First-principles data

[ωB97M-V//ωB97X-D3(BJ)] gaseous Mo(NMe2), name: (dimethylamido)molybdenum: Mo 5s weight in the excess-electron MO of the relaxed anion = 85 %, Mo 4d weight in the excess-electron MO of the relaxed anion = 4 %, weight of the relaxed anion's excess-electron orbital outside the span of the occupied free-atom shells = 10 %, root-mean-square (RMS) radius of the orbital occupied by the extra electron in the geometry-optimized anion = 2.8 angstrom
[ωB97M-V//ωB97X-D3(BJ)] gaseous Mo(CO)2(CNMe), name: dicarbonyl(methyl isocyanide)molybdenum: Mo 5s weight in the excess-electron MO of the relaxed anion = 50 %, C 2p weight in the excess-electron MO of the relaxed anion = 9 %, C 2s weight in the excess-electron MO of the relaxed anion = 8 %, Mo 4d weight in the excess-electron MO of the relaxed anion = 7 %, weight of the relaxed anion's excess-electron orbital outside the span of the occupied free-atom shells = 24 %, root-mean-square (RMS) radius of the orbital occupied by the extra electron in the geometry-optimized anion = 2.4 angstrom
[ωB97M-V//ωB97X-D3(BJ)] gaseous Mo(NH3), name: amminemolybdenum (remark: the ion is at best metastable): Mo 5s weight in the excess-electron MO of the relaxed anion = 71 %, N 2s weight in the excess-electron MO of the relaxed anion = 4 %, weight of the relaxed anion's excess-electron orbital outside the span of the occupied free-atom shells = 19 %, root-mean-square (RMS) radius of the orbital occupied by the extra electron in the geometry-optimized anion = 3.5 angstrom
[ωB97M-V//ωB97X-D3(BJ)] gaseous Mo(CO)(NH3), name: ammine(carbonyl)molybdenum (remark: spin-contaminated): Mo 5s weight in the excess-electron MO of the relaxed anion = 51 %, Mo 4d weight in the excess-electron MO of the relaxed anion = 9 %, H 1s weight in the excess-electron MO of the relaxed anion = 7 %, N 2s weight in the excess-electron MO of the relaxed anion = 4 %, weight of the relaxed anion's excess-electron orbital outside the span of the occupied free-atom shells = 28 %, root-mean-square (RMS) radius of the orbital occupied by the extra electron in the geometry-optimized anion = 3.5 angstrom